{"compound": "Ti2SbTe2", "space_group": "No. 166", "system": "2D sheet, layer number N = 1", "method": "LDA", "mean density of states in a window of roughly ±0.2 eV centred on E_F [states/eV per atom]": 0.626}
{"compound": "Hg3Zn2Se2Te3(010) surface", "space_group": "No. 8", "system": "d_slab = 4.3 Å", "method": "PBEsol+D3(BJ)", "CBM depth below vacuum [eV]": 3.47}